First-principles data

amorphous AlOF (a-AlOF), ligand transfer F* + SiHCl(CH3)2 → H* + SiFCl(CH3)2, which hands H to a top Al atom (originally bonded to 4 F and 2 O), 1.39 nm² surface cell
functional: RPBE//r²SCAN+rVV10
remark: r2SCAN+rVV10 missed its lab check on barriers; a lower path may exist; one site of one small amorphous model; the barrier may be largely the molecule's release from another site; the starting site has a lower form
activation barrier (from the adsorbed state): 1.86 eV
transition-state energy (relative to the separated reactants): 1.94 eV
reverse barrier (from the adsorbed products): 0.31 eV

clean W(110) surface, C atom (bonded to H, 2 C and Ru; C-C 1.44 to 1.51 Å, C-Ru 2.15 Å; one of 2 alike) of intact adsorbed (benzene)(1,3-cyclohexadiene)ruthenium, adsorbate coverage of 0.88 per nm²
functional: PBEsol ΔSCF on r²SCAN+rVV10 geometries
remark: its lab check passed, but had no case like this; partly dissociated, with a bond stretched by over 18%
core-level C 1s binding energy (from the Fermi level, calibrated to one measured line): 284.00 eV

γ-InSe (R3m) with Cd on 2% of the In sites (3.4×10²⁰ cm⁻³), bulk layered crystal, periodic array of neutral dopants, site beside 3 Se and 1 In (in its layer's upper half, along z), at the undoped r2SCAN+rVV10 lattice, site symmetry 3m, no spin-orbit coupling
functional: LAK on r²SCAN+rVV10 geometries
remark: the same calculation in HSE06 missed its lab check; another form is close in energy, and other methods may prefer it
optical effective mass along c (undoped host with as many holes in rigid bands): 0.219 m_e
optical effective mass perpendicular to c (undoped host with as many holes in rigid bands): 1.44 m_e

cubic elemental rhodium (Fm-3m), kink in the [011]-oriented step on the (100) surface, averaged over rhodium atoms having 8 neighbors within a 3.20 Å radius, from high-index (11 -2 1) without reconstruction, 8.0 Å between kinks, terraces of width 9.8 Å
functional: GGA-PBEsol
outward displacement from the bulk site (normal to the vicinal surface): -0.09 Å
mean change in its bond lengths from the bulk: -1.2 %
centre of its occupied d states (relative to the Fermi level): -2.42 eV

tin-doped γ-InSe, R3m, with Sn substituting for 3.12% of the In atoms (5.3×10²⁰ /cm³), bulk layered crystal, periodic array of neutral dopants, site beside 3 Se and 1 In (in its layer's upper half, along z), at the undoped r2SCAN+rVV10 lattice, site symmetry m, no spin-orbit coupling
functional: TASK on r²SCAN+rVV10 geometries
remark: not checked against measurements; another form is close in energy, and other methods may prefer it
theoretical mean energy of the majority-spin impurity band in the gap (above the valence band edge): 0.92 eV
theoretical bottom of the majority-spin impurity band in the gap (above the valence band edge): 0.81 eV
theoretical top of the majority-spin impurity band in the gap (above the valence band edge): 0.95 eV
filling of the majority-spin impurity band in the gap: 100 %
share on Sn of the majority-spin impurity band in the gap: 21 %
share on Sn's neighbors of the majority-spin impurity band in the gap: 48 %

bare Mo(110), C atom (bonded to O and Cr, and to 3 Mo of the surface; one of 3 alike) of intact adsorbed Cr(CO)6, coverage 0.89 per nm²
functional: PBEsol ΔSCF on r²SCAN+rVV10 geometries
remark: not checked against measurements
core-level C 1s binding-energy shift (relative to C bonded to O and Cr in gaseous Cr(CO)6, after adding the adsorbate-free surface's work function): -3.96 eV

TaCp adsorbed on Si-terminated TaSi2(10-12) precovered with 11.8 Si per nm², 1.53 nm² cell
functional: rev-vdW-DF2
shortest bond from adsorbate Ta to surface Si: 2.55 Å
shortest bond from adsorbate Ta to surface Ta: 3.42 Å
longest Ta-C bond length within the adsorbate: 2.43 Å
longest C-C bond length within the adsorbate: 1.43 Å

hydroxyl-terminated monoclinic HfO2 (-111) (terminal OH: 2.3 nm⁻², bridging OH: 2.3 nm⁻², H2O: 2.3 nm⁻²), O atom (bonded to H and C; donating an H bond to O) of intact adsorbed HCOOH, adsorbate coverage of 0.76 per nm²
functional: r²SCAN ΔSCF on r²SCAN+rVV10 geometries
remark: its lab check passed, but had no case like this; at best metastable, as a reacted form is lower
core-level O 1s binding energy (from the vacuum level of the adsorbate-free surface, calibrated to one measured line): 538.20 eV
core-level O 1s binding-energy shift (relative to the substrate's own line): 3.46 eV
initial-state part of the O 1s shift (relative to the substrate's own line): 2.03 eV
final-state (screening) part of the O 1s shift (relative to the substrate's own line): 1.43 eV